Computed values

Compound & Case & Functional & Remark & Segregation energy from the film's middle (negative if favorable) [eV per La] \\
\hline
a free-standing (101) film of 6 cation layers cut from tetragonal (P42/nmc) HfO2 & indexed on a 3.6 × 3.6 × 5.2 Å cell, bare, doped with 1 La for Hf and 1 F for O per 45 Å² cell, dopants in the second cation layer & one-shot HSE06 on r2SCAN+rVV10 orbitals and geometries & the same calculation in r2SCAN+rVV10 missed its lab check; the doped film is only metastable; the doped film is only metastable with the dopants in the middle & -0.558 \\